Simulation summary

crystal  system  functional  remark  result
surface reaction cyclo[CH(CH3)CH2CH2CH2CH2](ads) → cyclo[C(CH3)CH2CH2CH2CH2](ads) + H(ads) on Ru(0001)  -  harmonic transition-state theory on optB88-vdW//rev-vdW-DF2  the same calculation in rev-vdW-DF2 missed its lab check on barriers  log10 of the forward rate constant in s⁻¹ (200 °C) 4.0; log10 of the forward rate constant in s⁻¹ (300 °C) 5.5; log10 of the forward rate constant in s⁻¹ (400 °C) 6.5; log10 of the backward rate constant in s⁻¹ (300 °C, per site at unit coverages) 6.6; log10 of the reaction probability per collision from the gas (300 °C) -3.7
the reaction Si2H6* → SiH3SiH2* + H* on Mo(110) precovered with 4.5 N(CH3)2 per nm²  1.12 nm² cell  harmonic transition-state theory on rev-vdW-DF2  this method missed its lab check on clean surfaces' barriers; it may split as it lands; the saddle is mainly another motion than the bond's breaking  log10 of the forward rate constant in s⁻¹ (200 °C) 1.5; log10 of the forward rate constant in s⁻¹ (300 °C) 3.1; log10 of the forward rate constant in s⁻¹ (400 °C) 4.3
elementary step RhF4* + * → RhF3* + F* on Rh(111)  -  harmonic transition-state theory on rev-vdW-DF2  this method missed its lab check on barriers  log10 of the forward rate constant in s⁻¹ (200 °C) 6.8; log10 of the forward rate constant in s⁻¹ (300 °C) 7.9; log10 of the forward rate constant in s⁻¹ (400 °C) 8.7; log10 of the backward rate constant in s⁻¹ (300 °C, per site at unit coverages) 8.4
the reaction CHCCHCHCHC* → CCHCHCHC* + CH* on Ir(111)  -  harmonic transition-state theory on optB88-vdW//rev-vdW-DF2  the same calculation in rev-vdW-DF2 missed its lab check on barriers  log10 of the forward rate constant in s⁻¹ (200 °C) 4.9; log10 of the forward rate constant in s⁻¹ (300 °C) 6.5; log10 of the forward rate constant in s⁻¹ (400 °C) 7.7; log10 of the backward rate constant in s⁻¹ (300 °C, per site at unit coverages) 0.1
IrH(PF3)* fragmentation step giving IrH* + PF3* on an IrAl(110) slab with an Al/Ir mixed termination  -  harmonic transition-state theory on RPBE//rev-vdW-DF2  only an estimate, as no saddle converged  log10 of the forward rate constant in s⁻¹ (200 °C) -1.4; log10 of the forward rate constant in s⁻¹ (300 °C) 1.0; log10 of the forward rate constant in s⁻¹ (400 °C) 2.7; log10 of the backward rate constant in s⁻¹ (300 °C, per site at unit coverages) 4.4
Al(CH3)Cl2* fragmentation step giving AlCl2* + CH3* on an W(110) slab  -  harmonic transition-state theory on r²SCAN+rVV10//rev-vdW-DF2  the same calculation in rev-vdW-DF2 missed its lab check on barriers; no saddle, as the path falls straight to the products  log10 of the forward rate constant in s⁻¹ (200 °C) 9.7; log10 of the forward rate constant in s⁻¹ (300 °C) 10.1; log10 of the forward rate constant in s⁻¹ (400 °C) 10.3; log10 of the reaction probability per collision from the gas (300 °C) 0.0
reaction AlH2(Cp)* → AlH(Cp)* + H* on Al-terminated γ-TiAl(110)  -  harmonic transition-state theory on optB88-vdW//rev-vdW-DF2  the same calculation in rev-vdW-DF2 missed its lab check on barriers; a bond is so stretched that an adsorbate may be little more than its pieces; the saddle has no imaginary mode on a rigid slab; the path may not begin at the reactant's pose  log10 of the forward rate constant in s⁻¹ (200 °C) 10.6; log10 of the forward rate constant in s⁻¹ (300 °C) 10.9; log10 of the forward rate constant in s⁻¹ (400 °C) 11.2